Simulation summary

1. double perovskite Cs2CuBiCl6: PBEsol directionally averaged hole effective mass (harmonic mean) 0.451 m₀
2. cubic magnesium carbide (Mg2C) (Fm-3m), -1.2% [001] uniaxial strain: PBEsol (remark: doubtful) directionally averaged hole effective mass (harmonic mean) 0.392 m₀
3. monoclinic Rb2GeSe3 (C2/m), -1.6% [001] uniaxial strain: LDA directionally averaged hole effective mass (harmonic mean) 1.338 m₀
4. GeSnSi4N8 (P1), +2.4% uniaxial strain along [100]: PBEsol (remark: doubtful) directionally averaged hole effective mass (harmonic mean) 1.335 m₀
5. orthorhombic scandium zirconium hafnium oxide (Sc2ZrHfO7) (Cmc21): LDA directionally averaged hole effective mass (harmonic mean) 1.481 m₀
6. monoclinic gallium aluminum oxide (Ga3AlO6) (Cm), +1% biaxial strain in (100), no Poisson relaxation: GLLB-SC (remark: doubtful) directionally averaged hole effective mass (harmonic mean) 4.653 m₀
7. B1 SrO: r2SCAN directionally averaged hole effective mass (harmonic mean) 0.898 m₀
8. monoclinic SbGaAlN3 (Cc): vdW-DF2 directionally averaged hole effective mass (harmonic mean) 0.977 m₀
9. monoclinic scandium indium nitride (ScInN2) (C2): PBE directionally averaged hole effective mass (harmonic mean) 0.736 m₀, ΔE vs. C2/m order 1.377 meV atom⁻¹
10. monoclinic Y4Sc2InBN8 (Pm): PBE (remark: doubtful) directionally averaged hole effective mass (harmonic mean) 0.714 m₀
11. GeSiO4 (C2): PBE+D3(BJ) (remark: doubtful) directionally averaged hole effective mass (harmonic mean) 3.455 m₀
12. monoclinic Li4ZrCO6 (C2), cell parameters taken from Li4TiCO6: r2SCAN+rVV10 (remark: doubtful) directionally averaged hole effective mass (harmonic mean) 1.905 m₀
13. tetragonal zinc mercury sulfide (ZnHgS2) (P-4m2): PBE+D4 directionally averaged hole effective mass (harmonic mean) 0.173 m₀, Voigt–Reuss–Hill shear modulus 21.06 GPa, E_Hill 57.13 GPa, C11 100.3 GPa, C12 37.70 GPa
14. tetragonal silver gallium aluminum sulfide (Ag2GaAlS4) (I-4): PBEsol directionally averaged hole effective mass (harmonic mean) 0.516 m₀, Voigt–Reuss–Hill shear modulus 21.49 GPa, E_Hill 58.74 GPa, C11 94.73 GPa, C12 65.71 GPa
15. triclinic ZrGe2S2O4 (P1): PBEsol directionally averaged hole effective mass (harmonic mean) 1.733 m₀
16. monoclinic Ca2Br3Cl (Pm), -1.2% [001] uniaxial strain: PBEsol (remark: doubtful) directionally averaged hole effective mass (harmonic mean) 1.285 m₀
17. PbCd3Se2Te2 (Pm): LDA (remark: doubtful) directionally averaged hole effective mass (harmonic mean) 0.541 m₀
18. monoclinic indium gallium aluminum nitride (In3Ga2AlN6) (Cm), +1% [001] uniaxial strain: LDA directionally averaged hole effective mass (harmonic mean) 0.262 m₀
19. monoclinic indium gallium aluminum nitride (InGa3Al2N6) (Cm), ε = +2% along [100], all other strain components zero: PBEsol directionally averaged hole effective mass (harmonic mean) 0.504 m₀, elastic strain energy 4.480 meV atom⁻¹, uniaxial tensile stress (negative in compression) 6.255 GPa
20. YScInN3 (I4mm), -1% biaxial strain in the (100) plane: rev-vdW-DF2 directionally averaged hole effective mass (harmonic mean) 0.397 m₀
21. tetragonal barium strontium zirconium oxide (BaSrZr2O6) (P4/mmm): PBE (remark: doubtful) directionally averaged hole effective mass (harmonic mean) 1.225 m₀
22. monoclinic Sb4S3Se3 (Pm), -1.2% equibiaxial strain in (001): PBE+D3(BJ) directionally averaged hole effective mass (harmonic mean) 0.736 m₀, elastic strain energy 2.066 meV atom⁻¹, half-trace of the in-plane stress tensor (compression negative) -1.084 GPa
23. InGa2AlO6 (Cm), at 3 GPa: PBE (remark: doubtful) directionally averaged hole effective mass (harmonic mean) 5.115 m₀
24. gamma-Ge3N4 (Fd-3m), ε = +2% along [110], all other strain components zero: LDA (remark: doubtful) directionally averaged hole effective mass (harmonic mean) 0.888 m₀